First-principles data

According to LC-ωPBE-D3(BJ)/SMD//B3LYP-D4 with no outer waters and a literature proton hydration energy, the aqueous equilibrium [Hf(C6H6O7)(H2O)5]²⁺ ⇌ [Hf(C6H5O7)(H2O)5]⁺ + H⁺ (ligand, in any protonation state: citrate) (remark: the same calculation in ωB97M-V/SMD missed its lab check; the method's mean absolute error on like measurements is 4.1 log units) has a negative base-10 logarithm of the acid dissociation constant at 25 °C of -1.7.

According to LC-ωPBE-D3(BJ)/SMD//B3LYP-D4, Si-Si bond oxidation by H₂O₂ with H₃O⁺ ions in aqueous solution, SiH(SiH₃)₂-SiH₃ cluster model of silicon (one-step oxidation mechanism, with 3 additional explicit waters, etchant as a preformed complex at 1 M) (remark: this method missed its lab check) has a relative Gibbs energy of the pre-reactive complex (25 °C, separated reactants as zero) of 22.9 kJ mol⁻¹ and a G_TS − G_reactants (separated reactants) for making 2 Si-O bonds, breaking Si-Si and O-O and transferring 3 H, at 25 °C of 148.8 kJ mol⁻¹.

According to PBE0-D3(BJ) on r2SCAN+rVV10 geometries, the reaction Si-C + H2S → Si-SH + H-C of one molecule with one Si-C bond in amorphous SiOC (9 at.% C, no H, modeled as Si₄₂C₁₀O₆₄) (r(Si–C) = 2.05 Å, one bond selected for low E_TS, attacked Si CN = 2 (O) + 2 (C), leaving C CN = 4 (Si), θ(Si–C–Si) = 100°/101°/113° to this bond) (remark: not checked against measurements; the glass is a bond-switching model) has a pre-reactive complex energy relative to the separated reactants (free molecule and empty glass) of -0.49 eV.

According to LAK with a full core hole on r2SCAN geometries, an O atom (of a hydroxyl; neighbours In at 2.09 Å (which has 6 O), Ga at 2.15 Å (5 O), In at 2.29 Å (6 O); H at 0.978 Å; 0.98 Å from the defect) at interstitial H (charge +1; as a hydroxyl; nearest metals Ga at 2.5 Å, In at 2.6 Å, Ga at 2.7 Å, In at 2.9 Å and Ga at 2.9 Å) in a-In–Ga–Zn–O with cation ratio In:Ga:Zn = 2:3:1 (broadening = 1 eV, energy calibrated to expt. ZnO peak) (remark: such values missed their lab check; a learned potential made the glass) has an onset energy of the oxygen K-edge NEXAFS spectrum at the 0.25 Mb level of 533.88 eV, a spectral centroid E_c of the oxygen K-edge absorption in the range 528 to 548 eV of 539.40 eV, an O K-edge XAS peak position (1st of 2 peaks) of 535.5 eV and a hν at the 2nd of 2 O K-edge absorption maxima of 538.0 eV.